Simulation summary

Crystal & Symmetry & System & Theory & Remark & N↑ − N↓ in the atom's Voronoi cell [electrons] \\
\hline
BN & F-43m & C on B's site next to a vacancy of B, charge +1, spin 3/2, about Cs symmetry, nucleus: B with 4 N at 1.53 to 1.57 Å, 3.08 Å from the atom with the most spin, mean of 2 alike & r²SCAN on HSE06 geometries & - & -0.008 \\
monoclinic HfO2 & P21/c & C on O's site next to S on O's site, charge -1, spin 1/2, on the O site with 4 Hf at a mean 2.20 Å and the O site with 3 Hf at a mean 2.08 Å, about C1 symmetry, nucleus: S with 4 Hf at 2.37 to 3.02 Å, 1 C at 2.39 Å and 1 O at 2.70 Å, part of the defect, 2.39 Å from the atom with the most spin & DD-PBE0 on HSE06 geometries & this charge is never the stable one & 0.211 \\